Computed values

According to r2SCAN meta-GGA, InIrS (space group Pmn2₁) has a magnetic moment of 0.00 μ_B/atom.
At the GGA-PBEsol level, Sc2Co8Ni13B6 (space group Fm-3m) shows a magnetic moment of 0.27 μ_B/atom.
According to HSE06 hybrid DFT, Ba₂Sr₂Ta₂O₉ (space group P3̄m1) has a magnetic moment of 0.00 μ_B/atom.
At the GGA-PBE level, CsLi4Cl5 (space group F-43m) shows a magnetic moment of 0.00 μ_B/atom.
At the GGA-PBE level, WMo₂Rh₆Zn (space group P2₁/m) shows a magnetic moment of 0.00 μ_B/atom.
According to r2SCAN+U, K₂Fe₃O₂F₇ (space group C2) has a magnetic moment of 0.00 μ_B/atom.
According to r2SCAN+rVV10, K₃Rh₈Sb₈ (space group I4/mmm) has a magnetic moment of 0.00 μ_B/atom.
At the r2SCAN+rVV10 level, CsMnI₃ (space group P6₃/mmc) shows a magnetic moment of 0.00 μ_B/atom.
According to GGA-PBE, monoclinic CaGe₂O₅ has a magnetic moment of 0.00 μ_B/atom.
At the r2SCAN meta-GGA level, spinel Fe₂GeO₄ shows a magnetic moment of 1.14 μ_B/atom.
According to r2SCAN meta-GGA, Ba₂AgReO₆ (space group C2/m) has a magnetic moment of 0.00 μ_B/atom.
At the GGA-PBE level, Fe₄BeP (space group I422) shows a magnetic moment of 1.32 μ_B/atom.
According to r2SCAN+U, NiCr₂GeO₆ (space group R3) has a magnetic moment of 0.40 μ_B/atom.
According to r2SCAN meta-GGA, NiCo₂FeSe₄ (space group I4̄2m) (remark: the magnetic order is undecided) has a magnetic moment of 0.25 μ_B/atom.
According to GGA-PBE, Mg₃Ag₄Sn₅ (space group P4̄3m) has a magnetic moment of 0.00 μ_B/atom.
According to GGA-PBE, MnSiB (space group Cmcm) has a magnetic moment of 0.00 μ_B/atom.
At the r2SCAN+rVV10 level, LiBe2(BO3)F2 (space group C2) shows a magnetic moment of 0.00 μ_B/atom.
At the r2SCAN meta-GGA level, SrZr₂SnS₆ (space group P2₁/m) shows a magnetic moment of 0.00 μ_B/atom.
At the r2SCAN+rVV10 level, CsInI₂ (space group Fm3̄m) shows a magnetic moment of 0.00 μ_B/atom.
At the r2SCAN+rVV10 level, Mn5Fe2Se8 (space group I-4m2) (remark: the magnetic order is undecided) shows a magnetic moment of 1.00 μ_B/atom.
At the r2SCAN+rVV10 level, CaSn₂BrCl₅ (space group Amm2) shows a magnetic moment of 0.00 μ_B/atom.
At the r2SCAN meta-GGA level, RhOsS₃ (space group R32) shows a magnetic moment of 0.00 μ_B/atom.
According to r2SCAN meta-GGA, Hf₂Ta₃C₅ (space group I4/mmm) has a magnetic moment of 0.00 μ_B/atom.
At the r2SCAN+rVV10 level, Ag₂La₂MgTe₅ (space group R3m) shows a magnetic moment of 0.00 μ_B/atom.
At the GGA-PBE level, CoCrO3 (space group R3c) shows a magnetic moment of 0.60 μ_B/atom.
At the r2SCAN meta-GGA level, NaBa4Bi3O12 (space group Im-3m) shows a magnetic moment of 0.00 μ_B/atom.
According to r2SCAN+rVV10, MnRh₂S₄ (space group Fd3̄m) has a magnetic moment of 0.00 μ_B/atom.
According to r2SCAN meta-GGA, In₂Ti₃TeO₁₂ (space group C2) has a magnetic moment of 0.00 μ_B/atom.
At the r2SCAN0 level, CsPO2F2 (space group Pnma) shows a magnetic moment of 0.00 μ_B/atom.
At the HSE06 hybrid DFT level, AgInAt₄ (space group I4̄) shows a magnetic moment of 0.00 μ_B/atom.
According to r2SCAN meta-GGA, La5In3Br (space group P63/mcm) has a magnetic moment of 0.00 μ_B/atom.
According to GGA-PBE, I (space group I4₁/amd) has a magnetic moment of 0.00 μ_B/atom.